Computed values

Ca5MnSe6 (C2/m)
functional: MACE-MPA-0 (machine-learned potential)
bulk modulus K: 51 GPa

TiS (P-6m2, No. 187)
functional: GGA-PBEsol
bulk modulus K: 156 GPa

WPd3 (Pm-3n, No. 223)
functional: EAM (force field)
bulk modulus K: 195 GPa

Rh5Cu3 (Cmmm, No. 65), on the lattice of Pt5Cu3
functional: GGA-PBEsol
bulk modulus K: 165 GPa

NbFe2Ni5 (I4/mmm, No. 139)
functional: PET-OMat-S (machine-learned potential)
bulk modulus K: 174 GPa

Ti2Ir4Ni2B (I4/mmm, No. 139)
functional: r²SCAN
bulk modulus K: 272 GPa

In2CN2O2 (P6_3/mmc, No. 194)
functional: GAM
bulk modulus K: 117 GPa

Ru6Ge2Si (P-62m, No. 189)
functional: PET-OMat-S (machine-learned potential)
bulk modulus K: 236 GPa

Hf4Fe3Pt (P4/mmm, No. 123)
functional: r²SCAN
bulk modulus K: 183 GPa

In2B2Al3P7 (R3m, No. 160)
functional: PET-OMat-S+D3(BJ) (machine-learned potential)
bulk modulus K: 91 GPa

In4BiSe3 (I4/mmm, No. 139)
functional: PET-MAD-S 1.6 (machine-learned potential)
bulk modulus K: 56 GPa

BaLa5S8 (I-4, No. 82)
functional: r²SCAN
bulk modulus K: 70 GPa

Ba2Lu2O5 (P4/mmm, No. 123)
functional: SOGGA
bulk modulus K: 105 GPa

ScHOSe (P2_1/m, No. 11)
functional: GGA-PBEsol
bulk modulus K: 78 GPa

Ga2AlAs3 (C222, No. 21)
functional: r²SCAN
bulk modulus K: 74 GPa

RaPdCl6 (R-3m)
functional: GGA-PBEsol
bulk modulus K: 25 GPa

Ga5NP2As2 (R3m)
functional: PET-OMAD-S (machine-learned potential)
bulk modulus K: 80 GPa

InSiO3 (P-31m, No. 162)
functional: SevenNet-l3i5 (machine-learned potential)
bulk modulus K: 101 GPa

Au3Bi3Te5Se (Cm, No. 8)
functional: GGA-PBEsol
remark: doubtful: the cells may differ in a second way, such as a distortion that only some of them made, so their differences needn't come from the stated change
bulk modulus K: 34 GPa

CuGeAsSe (R3m, No. 160)
functional: MACE-MPA-0 (machine-learned potential)
bulk modulus K: 56 GPa

LuNbO4 (I41/amd)
functional: r²SCAN
bulk modulus K: 145 GPa

MnRu4CuGa2 (P4/mmm, No. 123)
functional: PET-OMat-S (machine-learned potential)
bulk modulus K: 209 GPa

trigonal Se
functional: rev-vdW-DF2
bulk modulus K: 27 GPa
experiment: bulk modulus = 7.9 GPa (298 K, isothermal, crystalline)

TaMoNi12Ga2 (I4/mmm, No. 139)
functional: MACE-MPA-0 (machine-learned potential)
bulk modulus K: 202 GPa